DFT results

| crystal | symmetry | case | functional | remark | result |
|---|---|---|---|---|---|
| Ba2La4SO7 | R3m | biaxially strained by +3% in the (0001) plane | HSE06 | - | theoretical band gap 4.6 eV |
| V5Ni | Cmmm | - | PBEsol | without LO-TO splitting | top optical phonon 305 cm-1 |